Computed values

non-crystalline Ga-Zn oxide of metal composition Ga:Zn = 5:1, Ga atom (bonded to 4 O; 3.06 Å from the defect) at interstitial H (charge -1; as H on metal; nearest metals Zn at 1.6 Å, Ga at 1.7 Å, Ga at 3.0 Å, Ga at 3.1 Å and Ga at 3.6 Å) by HSE06 on r2SCAN geometries (remark: such values missed their lab check; a learned potential made the glass; usually not the lowest form at this charge; the sign means little, as η is near 1) → C_Q (e²qQ/h) of ⁷¹Ga 14.4 MHz
HfSiO4 in I41/amd, Fe migration by the interstitial mechanism, path: the lowest for long-range travel along one line, charge 0 by r²SCAN (remark: the supercell may bias an open shell's anisotropy; a doubtful electronic state; not checked against measurements) → migration barrier at a hydrostatic volumetric strain of -1.5% 0.462 eV, migration barrier at a hydrostatic volumetric strain of +1.5% 0.402 eV, activation energy for migration under +2% biaxial strain in the (001) plane 0.336 eV, migration energy at -1% strain under uniaxial stress along [100], most favorable orientation 0.454 eV, migration energy at +1% strain under uniaxial stress along [100], most favorable orientation 0.418 eV
clean NiSi(010) surface (indexed in Pnma with b as the shortest axis), N atom (in C3H10NSi; bonded to H and Si, and to Si of the surface) of reacted SiMe3(NHSiMe3) (split into C3H9Si (on Si) and C3H10NSi (on Si)), 0.44 nm⁻² coverage by r2SCAN ΔSCF on r2SCAN+rVV10 geometries (remark: not checked against measurements; the thin slab distorts; the surface is metastable, as it has a lower form; other products may be lower) → core-level N 1s binding-energy shift (relative to N bonded to H and 2 Si in gaseous SiMe3(NHSiMe3), after adding the adsorbate-free surface's work function) -1.17 eV, initial-state part of the N 1s shift (relative to N bonded to H and 2 Si in gaseous SiMe3(NHSiMe3), after adding the adsorbate-free surface's work function) 1.24 eV, final-state (screening) part of the N 1s shift (relative to N bonded to H and 2 Si in gaseous SiMe3(NHSiMe3), after adding the adsorbate-free surface's work function) -2.41 eV
non-crystalline In-Ga oxide of metal composition In:Ga = 2:1, Ga atom (bonded to 4 O; to 5 O without the defect; 2.26 Å from the defect) at interstitial H (charge -1; as a hydroxyl; nearest metals Ga at 2.3 Å, In at 2.4 Å, In at 2.5 Å, In at 2.7 Å and In at 2.8 Å) by r²SCAN (remark: such values missed their lab check; a learned potential made the glass; it may ionize in a larger cell; metals trap two of the electrons, and in HSE06 such forms are almost never as stable as charge +1) → C_Q (e²qQ/h) of ⁷¹Ga 9.3 MHz, EFG tensor asymmetry 0.71
H/4H-SiC(11-20) at 7.5 H per nm², starting from the bare surface, removal of one surface atom as CH4(g), 1.07 nm² surface cell by HSE06//r2SCAN+rVV10 (remark: not checked against measurements; an upper bound) → removal energy at the easiest site found, with any ligands taken from the surface 4.67 eV
gas-phase dissociative ionization e⁻ + PdCl2(tmeda) → PdCl(tmeda) + Cl⁺ + 2 e⁻, tmeda: tetramethylethylenediamine by B2GP-PLYP-D3(BJ)//ωB97X-D3(BJ) (remark: not checked against measurements) → thermochemical onset at 0 K 16.27 eV
Si2CN4 in Aea2, interstitial Ti by r2SCAN with HSE06 band edges (remark: a lower state may be missing; less sure for a partly filled d or f shell; the host's gap may be too narrow) → ε(+/0) − Ev 2.68 eV, donor ionization energy (+/0) 3.09 eV, acceptor ionization energy (0/-) 3.76 eV, Ec − ε(0/-) 2.02 eV, ε(-/2-) − Ev 4.18 eV, Ec − ε(-/2-) 1.59 eV
dimer-reconstructed (100) face of Si₀.₅Ge₀.₅ with OH bound to each dimer's silicon atom and H to its germanium partner, alternating sides along the row, etch step (*Ge)2(*GeH)Si(OH) + HF(g) + H2O(g) → (*Ge)(*GeH)SiF(OH) + *GeH + H2O(g) (HF breaking the Si-Ge back bond, with H2O as the proton's relay), reacting Si: initial d(Si-O) = 1.66 Å, d(Si-Ge) = 2.39, 2.39, 2.46 Å, 2.39 Å bond broken, 1.22 nm² supercell by r2SCAN+rVV10 (remark: one random arrangement of the alloy) → length of the newly formed Si–F bond in the product 1.60 Å, length of the newly formed Ge–H bond in the product 1.53 Å
YAG (YAG) in No. 230, Pb_Al center, at the 16a Wyckoff position with 6 O nearest neighbours, average distance 1.92 Å by r²SCAN → lead Bader net charge at a total defect charge of +1 2.25 e, lead Bader net charge at a total defect charge of -1 1.33 e
IGZO in No. 10, N_O-N_O complex, Ga and Zn ordered in rows, charge +1, spin 1/2, on the O site with 2 Ga and 2 Zn at a mean 1.99 Å and the O site with 2 Ga and 2 Zn at a mean 1.99 Å, about C2h symmetry, nucleus: O with 2 Ga at 1.87 to 1.93 Å and 2 Zn at 1.98 to 2.25 Å, 2.83 Å from the atom with the most spin, mean of 4 alike by DD-PBE0 on HSE06 geometries → ¹⁷O Fermi contact term 2.36 MHz, uniaxial hyperfine constant b of the oxygen-17 nucleus (A∥ = a + 2b) -1.68 MHz, ¹⁷O quadrupole coupling constant -4.20 MHz, net spin within the atom's Voronoi cell 0.007 electrons
rhodium silicide in No. 62, Osᵢ center by PBEsol on r2SCAN geometries (remark: not checked against measurements; it pushes an atom of Rh off its site) → E_sol(Os) vs. bulk Os 3.72 eV
IrO(CH₂CHCHCH₂)(ads) → IrO(ads) + CH₂CHCHCH₂(ads) on Ir(100) by harmonic transition-state theory on RPBE//rev-vdW-DF2 (remark: the surface itself rearranges; only an estimate, as no saddle converged) → log10 of the forward rate constant in s⁻¹ at 200 °C -0.3, log10 of the forward rate constant in s⁻¹ at 300 °C 1.8, log10 of the forward rate constant in s⁻¹ at 400 °C 3.4, log10 of the backward rate constant in site⁻¹ s⁻¹ at 300 °C and unit coverages -9.9
Q³ α-cristobalite SiO₂(101) surface (4.9 SiOH nm⁻²), band of the O-H stretch of weakly hydrogen-bonded OH bonded to Si (2 modes per cell) at the reacting site before the step O-MoCl4* + BEt3 → O-MoEtCl3* + BEt2Cl (earlier: MoCl5 binds at O-H and loses Cl as HCl), cell area 1.6 nm² by r2SCAN+rVV10 (remark: not checked against measurements) → IR intensity per cell with the field normal to the surface 160 km/mol
clean (001)-oriented C54 TiSi₂ surface, P atom (bonded to 2 Si and 2 Ti of the surface) of reacted PCl3 (split into P (on Si and Ti) and 3 × Cl (on Ti)), 0.64 nm⁻² coverage by r2SCAN ΔSCF on r2SCAN+rVV10 geometries (remark: not checked against measurements; the thin slab distorts; the surface is metastable, as it has a lower form; other products may be lower) → P 2p3/2 BE shift from P with 3 bonded Cl neighbors in PCl₃ vapor (WF of the adsorbate-free surface added) -7.68 eV, initial-state P 2p3/2 binding energy shift (vs. P bound to 3 Cl in gaseous PCl₃, work function of the adsorbate-free surface added) -4.19 eV, final-state (FS) term of the P 2p3/2 CLS (ref. P bound to 3 Cl in PCl₃ gas, adsorbate-free surface WF added) -3.49 eV
amorphous InGaZnO_x (In/Ga/Zn molar ratio 1/4/1), H atom (neighbours Ga at 1.56 Å (which has 3 O), In at 2.15 Å (5 O); nearest O at 2.69 and 2.75 Å; H at 2.28 Å) at an O vacancy holding two H (charge 0; as two H on metals; the missing O was bonded to 3 Ga; nearest metals Ga at 2.1 Å, Ga at 2.3 Å, Ga at 2.9 Å, Zn at 3.0 Å and Ga at 3.2 Å) by LAK on r2SCAN geometries (remark: such values missed their lab check, which had only other elements; a learned potential made the glass; includes a lasting rearrangement of the glass) → ²H QCC (C_Q) 0.090 MHz, EFG tensor asymmetry 0.09
bare Si(100), with buckled dimers (p(2×2)), band of the antisymmetric N-C stretch of CH3 bonded to N (mixed with the bend of CH bonded to two C and Hf; rock of CH3 bonded to N; the 3rd highest in wavenumber of 3 such; one mode per cell) at the reacting site after the step HfCp(NMe2)3 → Hf(C5H5)(NMe2)2* + NMe2*, 1.2 nm² cell by PBEsol (remark: not checked against measurements; the product may have lower forms; rough, from few k-points) → in-plane IR intensity per cell (x + y) 5.8 km/mol